When Mo1 O6 Pb3 in R-3 (cell parameters taken from Ca3MoO6) is calculated with HSE06, the average nearest-neighbor distance ⟨dNN⟩ is 2.015 Å and the Pb-site bond length averaged over the 6 nearest neighbours is 2.469 Å. We ran r²SCAN0 on Ca1 Se2 Sn1 in R-3m and found that its computed min. direct gap is 2.237 eV.